We ran DFT-PBEsol on ordered Mg0.5Zn0.5SiO3 [Cm] (in the unit cell of MgZnGe2O6) and found that its effective mass of electrons is 0.36 m_0.
We ran GFN1-xTB (tight binding) on BN [P-6m2] (+2% biaxial strain in the (0001) plane, other dimensions held) (remark: doubtful) and found that its effective mass of electrons is 1.58 m_0.
When BaNCOCl [P21/m] is calculated with DFT-PBE, the effective mass of electrons is 0.80 m_0.
We ran DFT-PBEsol on Zn2TiSnO6 [R3] (+0.5% uniaxial strain along [0001]) and found that its effective mass of electrons is 1.29 m_0.
When OsSbS [P21/c] (+1.5% strain applied along the [100] axis) is calculated with DFT (LDA) (remark: doubtful), the effective mass of electrons is 0.76 m_0.
We ran DFT-PBE on Hf2N2O [Cm] and found that its effective mass of electrons is 1.26 m_0.
When a 2D slab of CuI is calculated with LDA (VWN), the effective mass of electrons is 0.33 m_0.
We ran DFT-PBEsol on BaSi6N8 [Imm2] and found that its effective mass of electrons is 1.06 m_0.
We ran DFT-PBEsol on ordered CdSn0.25Ge0.25Si0.5N2 [P1] and found that its effective mass of electrons is 0.18 m_0.
When ordered Sn0.5Si0.5O2 [C2] (+1.5% [010] uniaxial strain, lateral dimensions fixed) is calculated with DFT-PBE, the effective mass of electrons is 0.64 m_0.
We ran DFT-PBE on BaAl2ZrO6 [R32] and found that its effective mass of electrons is 0.88 m_0.
We ran WC on ordered Ba0.5Sr0.5ZrO3 [Fm-3m] and found that its effective mass of electrons is 0.47 m_0.